- reaction MoO2(acac)2* → MoO2(acac)* + acac* on Mo(110) precovered with 24.0 B per nm², 1.75 nm² cell, acac: acetylacetonate: harmonic transition-state theory on r²SCAN+rVV10//rev-vdW-DF2 (remark: the same calculation in rev-vdW-DF2 missed its lab check on clean surfaces' barriers; a ligand has nearly left the adsorbed molecule; the search may have missed a lower arrangement of the layer; the saddle is mainly another motion than the bond's breaking; may be too fast, as any rise to the separated fragments isn't counted) log10 of the forward rate constant in s⁻¹ (200 °C) 0.6, log10 of the forward rate constant in s⁻¹ (300 °C) 2.8, log10 of the forward rate constant in s⁻¹ (400 °C) 4.4
- the reaction Ru(C6H6)(tmm)* → Ru(CH2C(CH)CH2)(C6H6)* + H* on Ru(0001) precovered with 10.1 O per nm², 1.59 nm² cell, tmm: trimethylenemethane: harmonic transition-state theory on rev-vdW-DF2 (remark: this method missed its lab check on clean surfaces' barriers; may be too fast, as any rise to the separated fragments isn't counted) log10 of the forward rate constant in s⁻¹ (200 °C) 3.1, log10 of the forward rate constant in s⁻¹ (300 °C) 4.9, log10 of the forward rate constant in s⁻¹ (400 °C) 6.2
- reaction Ni(tmeda)Cl2* → Ni(CH3N(CH2)CH2CH2N(CH3)CH3)Cl2* + H* on Al/Ni-terminated NiAl(110) precovered with 3.0 CH3CH(CH2)CH3 per nm², 1.64 nm² cell, tmeda: tetramethylethylenediamine: harmonic transition-state theory on r²SCAN+rVV10//rev-vdW-DF2 (remark: the same calculation in rev-vdW-DF2 missed its lab check on clean surfaces' barriers; the barrier may be far too high, as the path may not begin at the reactant's lowest pose; the barrier may be too low, as DFT didn't follow the whole path; may be too fast, as any rise to the separated fragments isn't counted; may be bound too weakly, as this method favours another spin) log10 of the forward rate constant in s⁻¹ (200 °C) -3.5, log10 of the forward rate constant in s⁻¹ (300 °C) -0.8, log10 of the forward rate constant in s⁻¹ (400 °C) 1.1, log10 of the reaction probability per collision from the gas (300 °C, if the layer doesn't block it) -10.5
- reaction Al(N(CH3)3)* → Al* + N(CH3)3* on Al/Cu-terminated θ-CuAl2(101): harmonic transition-state theory on r²SCAN+rVV10//rev-vdW-DF2 (remark: the same calculation in rev-vdW-DF2 missed its lab check on barriers) log10 of the forward rate constant in s⁻¹ (200 °C) 4.5, log10 of the forward rate constant in s⁻¹ (300 °C) 6.0, log10 of the forward rate constant in s⁻¹ (400 °C) 7.1, log10 of the backward rate constant in s⁻¹ (300 °C, per site at unit coverages) 6.7
- dissociation of adsorbed Si3H8 into adsorbed SiH3SiHSiH3 and H on the F-covered, Si-terminated NbSi2(10-12) surface (16.3 F nm⁻²), surface cell area 1.53 nm²: harmonic transition-state theory on optB88-vdW//rev-vdW-DF2 (remark: the same calculation in rev-vdW-DF2 missed its lab check on clean surfaces' barriers; the surface itself rearranges; the layer rearranges into a lower form than its reference; it may split as it lands; the layer has a lower arrangement that the search missed; counts from the reactant's rearranged layer; may include a further rebuilding of the surface) log10 of the forward rate constant in s⁻¹ (200 °C) 1.1, log10 of the forward rate constant in s⁻¹ (300 °C) 3.1, log10 of the forward rate constant in s⁻¹ (400 °C) 4.5
- the reaction CHC(O)CCHCHC* → CCHCHCCO* + CH* on Pt(111): harmonic transition-state theory on optB88-vdW//rev-vdW-DF2 (remark: the same calculation in rev-vdW-DF2 missed its lab check on barriers) log10 of the forward rate constant in s⁻¹ (200 °C) 3.5, log10 of the forward rate constant in s⁻¹ (300 °C) 5.2, log10 of the forward rate constant in s⁻¹ (400 °C) 6.5, log10 of the backward rate constant in s⁻¹ (300 °C, per site at unit coverages) -1.3
- surface reaction (CH3)2NNH2(ads) → N(CH3)2(ads) + NH2(ads) on CO-covered Ir(111) (7.8 CO per nm²), surface cell area 1.03 nm²: harmonic transition-state theory on r²SCAN+rVV10//rev-vdW-DF2 (remark: the same calculation in rev-vdW-DF2 missed its lab check on clean surfaces' barriers; the layer rearranges into a higher form than its reference, and a lower one may exist; may be too fast, as any rise to the separated fragments isn't counted) log10 of the forward rate constant in s⁻¹ (200 °C) 6.6, log10 of the forward rate constant in s⁻¹ (300 °C) 7.9, log10 of the forward rate constant in s⁻¹ (400 °C) 8.8
- ZrI* decomposition into Zr* and I* on the Al-terminated (110) surface of D0₂₃-structured ZrAl3: harmonic transition-state theory on optB88-vdW//rev-vdW-DF2 (remark: the same calculation in rev-vdW-DF2 missed its lab check on barriers) log10 of the forward rate constant in s⁻¹ (200 °C) 2.0, log10 of the forward rate constant in s⁻¹ (300 °C) 3.8, log10 of the forward rate constant in s⁻¹ (400 °C) 5.1, log10 of the backward rate constant in s⁻¹ (300 °C, per site at unit coverages) 9.6
- Al(iPr-amd)(C2H5)* → Al(C2H5)* + iPr-amd* on Ni2Al3(10-11) (Al-terminated), iPr-amd: N,N'-diisopropylacetamidinate: harmonic transition-state theory on r²SCAN+rVV10//rev-vdW-DF2 (remark: the same calculation in rev-vdW-DF2 missed its lab check on barriers) log10 of the forward rate constant in s⁻¹ (200 °C) 0.7, log10 of the forward rate constant in s⁻¹ (300 °C) 3.2, log10 of the forward rate constant in s⁻¹ (400 °C) 4.9, log10 of the backward rate constant in s⁻¹ (300 °C, per site at unit coverages) 0.3
- surface dissociation step CH2NH2* + * → CHNH2* + H* on Si/Ti-terminated Ti5Si3(0001): harmonic transition-state theory on r²SCAN+rVV10//rev-vdW-DF2 (remark: the same calculation in rev-vdW-DF2 missed its lab check on barriers; run without spin, with rev-vdW-DF2's change with spin added; the program warned about an electronic state; the barrier may be too low, as DFT didn't follow the whole path) log10 of the forward rate constant in s⁻¹ (200 °C) 3.5, log10 of the forward rate constant in s⁻¹ (300 °C) 5.2, log10 of the forward rate constant in s⁻¹ (400 °C) 6.5, log10 of the backward rate constant in s⁻¹ (300 °C, per site at unit coverages) -2.6
- dissociation SiH3N(CH3)2* → N(CH3)2* + SiH3* on the Si-terminated RhSi(011) surface (MnP structure, axis setting b < a < c) precovered with 12.6 Si atoms per nm², surface cell area 1.58 nm²: harmonic transition-state theory on RPBE//rev-vdW-DF2 (remark: the surface itself rearranges; the search may have missed a lower arrangement of the layer; DFT didn't follow the whole path; the reactant is unbound in this method, so this means little) log10 of the forward rate constant in s⁻¹ (200 °C) 8.1, log10 of the forward rate constant in s⁻¹ (300 °C) 8.8, log10 of the forward rate constant in s⁻¹ (400 °C) 9.4
- reaction SiH3N(CH3)2* → N(CH3)2* + SiH3* on Ni/Si-terminated NiSi(111) precovered with 1.9 (EtCp) per nm², surface cell area 1.54 nm²: harmonic transition-state theory on rev-vdW-DF2 (remark: this method missed its lab check on clean surfaces' barriers; may be too fast, as any rise to the separated fragments isn't counted) log10 of the forward rate constant in s⁻¹ (200 °C) 9.8, log10 of the forward rate constant in s⁻¹ (300 °C) 10.2, log10 of the forward rate constant in s⁻¹ (400 °C) 10.6
- dissociation of adsorbed CoCl2 into adsorbed CoCl and Cl on Co/Si-terminated CoSi(100) with 5.1 preadsorbed I atoms per nm², surface cell area 1.17 nm²: harmonic transition-state theory on RPBE//rev-vdW-DF2 (remark: the layer rearranges into a higher form than its reference, and a lower one may exist; the search may have missed a lower arrangement of the layer) log10 of the forward rate constant in s⁻¹ (200 °C) 4.9, log10 of the forward rate constant in s⁻¹ (300 °C) 6.2, log10 of the forward rate constant in s⁻¹ (400 °C) 7.1, log10 of the backward rate constant in s⁻¹ (300 °C, per site at unit coverages) 7.9, log10 of the reaction probability per collision from the gas (300 °C, if the layer doesn't block it) -10.2
- the reaction CH3CCHC(CH3)O* → CH3C(O)CHCCH2* + H* on Al/Cu-terminated η2-CuAl(001) (axes b < c < a): harmonic transition-state theory on RPBE//rev-vdW-DF2 log10 of the forward rate constant in s⁻¹ (200 °C) 6.7, log10 of the forward rate constant in s⁻¹ (300 °C) 7.8, log10 of the forward rate constant in s⁻¹ (400 °C) 8.6, log10 of the backward rate constant in s⁻¹ (300 °C, per site at unit coverages) 6.9
- reaction dmap* + CH3CH2OH* → Hdmap* + CH3CH2O* on Ni(111), Hdmap: 1-dimethylamino-2-propanol, dmap: 1-dimethylamino-2-propoxide: harmonic transition-state theory on RPBE//rev-vdW-DF2 (remark: the saddle has no imaginary mode on a rigid slab) log10 of the forward rate constant in s⁻¹ (200 °C, per site at unit coverages) 6.8, log10 of the forward rate constant in s⁻¹ (300 °C, per site at unit coverages) 7.6, log10 of the forward rate constant in s⁻¹ (400 °C, per site at unit coverages) 8.2, log10 of the backward rate constant in s⁻¹ (300 °C, per site at unit coverages) 7.9
- elementary step MoO(OH)Cl2(ads) + H(ads) → MoOCl2(ads) + H2O(ads) on the Si-terminated (110) surface of Mo5Si3: harmonic transition-state theory on RPBE//rev-vdW-DF2 (remark: a bond is so stretched that an adsorbate may be little more than its pieces; close to its periodic image, so may depend on the cell's size; the barrier may be far too high, as the path may not begin at the reactant's lowest pose; only an estimate, as no saddle converged) log10 of the forward rate constant in s⁻¹ (200 °C, per site at unit coverages) -8.7, log10 of the forward rate constant in s⁻¹ (300 °C, per site at unit coverages) -4.9, log10 of the forward rate constant in s⁻¹ (400 °C, per site at unit coverages) -2.3
- the reaction Hf(N(CH3)2)2CpN* + H* → Hf(N(CH3)2)CpN* + HN(CH3)2* on Hf/N-terminated HfN(100): harmonic transition-state theory on r²SCAN+rVV10//rev-vdW-DF2 (remark: the same calculation in rev-vdW-DF2 missed its lab check on barriers; a much lower path may exist) log10 of the forward rate constant in s⁻¹ (200 °C, per site at unit coverages) -10.5, log10 of the forward rate constant in s⁻¹ (300 °C, per site at unit coverages) -6.3, log10 of the forward rate constant in s⁻¹ (400 °C, per site at unit coverages) -3.4, log10 of the backward rate constant in s⁻¹ (300 °C, per site at unit coverages) -1.7
- reaction TiCpCl3* → TiCl3* + (Cp)* on Si-terminated C54-TiSi2(111) precovered with 13.9 H per nm², surface cell area 1.36 nm²: harmonic transition-state theory on r²SCAN+rVV10//rev-vdW-DF2 (remark: the same calculation in rev-vdW-DF2 missed its lab check on clean surfaces' barriers; the surface itself rearranges; may include a further rebuilding of the surface; the path may rise further; a lower path may have been missed; only an estimate, as no saddle converged; may be too fast, as any rise to the separated fragments isn't counted) log10 of the forward rate constant in s⁻¹ (200 °C) -9.9, log10 of the forward rate constant in s⁻¹ (300 °C) -6.2, log10 of the forward rate constant in s⁻¹ (400 °C) -3.5, log10 of the reaction probability per collision from the gas (300 °C, if the layer doesn't block it) -18.6
- the reaction (Cp)* → cyclo[CCHCHCHCH]* + H* on Mo/Si-terminated tetragonal MoSi2(110): harmonic transition-state theory on optB88-vdW//rev-vdW-DF2 (remark: the same calculation in rev-vdW-DF2 missed its lab check on barriers) log10 of the forward rate constant in s⁻¹ (200 °C) 5.7, log10 of the forward rate constant in s⁻¹ (300 °C) 7.2, log10 of the forward rate constant in s⁻¹ (400 °C) 8.3, log10 of the backward rate constant in s⁻¹ (300 °C, per site at unit coverages) 5.5
- reaction Ni(CH2CHCH2)(Cp)* → Ni(CH2CCH2)(Cp)* + H* on Ni-terminated δ-Ni2Si(100) (axes b < a < c) precovered with 7.6 H per nm², surface cell area 1.05 nm²: harmonic transition-state theory on RPBE//rev-vdW-DF2 (remark: the layer rearranges into a higher form than its reference, and a lower one may exist; an adsorbate's ring lies on the surface, and has nearly left its metal; the surface itself rearranges; only an estimate, as no saddle converged; may be too fast, as any rise to the separated fragments isn't counted; the reactant is unbound in this method, so this means little) log10 of the forward rate constant in s⁻¹ (200 °C) 3.8, log10 of the forward rate constant in s⁻¹ (300 °C) 5.5, log10 of the forward rate constant in s⁻¹ (400 °C) 6.7
- dissociation of adsorbed SiHCl3 into adsorbed SiHCl2 and Cl on the Co-covered, Si-terminated CoSi2(111) surface (5.4 Co nm⁻²), surface cell area 1.12 nm²: harmonic transition-state theory on rev-vdW-DF2 (remark: this method missed its lab check on clean surfaces' barriers; it may split as it lands; the program warned about an electronic state; DFT didn't follow the whole path) log10 of the forward rate constant in s⁻¹ (200 °C) 9.9, log10 of the forward rate constant in s⁻¹ (300 °C) 10.4, log10 of the forward rate constant in s⁻¹ (400 °C) 10.7
- reaction Rh(MeCp)(chd)* + H* → Rh(chd)* + MeCpH* on Rh(211), MeCpH: 1-methylcyclopentadiene, chd: 1,3-cyclohexadiene: harmonic transition-state theory on r²SCAN+rVV10//rev-vdW-DF2 (remark: the same calculation in rev-vdW-DF2 missed its lab check on barriers; an adsorbate's ring lies on the surface, and has nearly left its metal; the saddle is only one stage's, and another may be higher; a lower path, on which other bonds change too, may exist; DFT didn't follow the whole path; the slab's lower magnetic state isn't used) log10 of the forward rate constant in s⁻¹ (200 °C, per site at unit coverages) 1.0, log10 of the forward rate constant in s⁻¹ (300 °C, per site at unit coverages) 3.1, log10 of the forward rate constant in s⁻¹ (400 °C, per site at unit coverages) 4.6
- reaction SiH3N(CH3)2* → N(CH3)2* + SiH3* on Ru/Si-terminated CsCl-type RuSi(110) precovered with 12.3 F per nm², surface cell area 0.97 nm²: harmonic transition-state theory on rev-vdW-DF2 (remark: this method missed its lab check on clean surfaces' barriers; the surface itself rearranges; the layer rearranges into a lower form than its reference; an adsorbed state may be short-lived; it may split as it lands; the layer has a lower arrangement that the search missed; counts from the reactant's rearranged layer; the top may be too high, as its layer is in a higher form than the reactant's; may include a further rebuilding of the surface; only an estimate, as no saddle converged; may be too fast, as any rise to the separated fragments isn't counted) log10 of the forward rate constant in s⁻¹ (200 °C) -53.2, log10 of the forward rate constant in s⁻¹ (300 °C) -41.9, log10 of the forward rate constant in s⁻¹ (400 °C) -33.9
- reaction AlH3(N(CH3)3)* → AlH2(N(CH3)3)* + H* on Al/Sc-terminated Al3Sc(111) precovered with 2.5 Me-amd per nm², 2.03 nm² cell, Me-amd: N,N'-dimethylacetamidinate: harmonic transition-state theory on RPBE//rev-vdW-DF2 (remark: the layer rearranges into a higher form than its reference, and a lower one may exist; it may split as it lands; may be too fast, as any rise to the separated fragments isn't counted; the reactant is unbound in this method, so this means little) log10 of the forward rate constant in s⁻¹ (200 °C) 11.1, log10 of the forward rate constant in s⁻¹ (300 °C) 11.4, log10 of the forward rate constant in s⁻¹ (400 °C) 11.6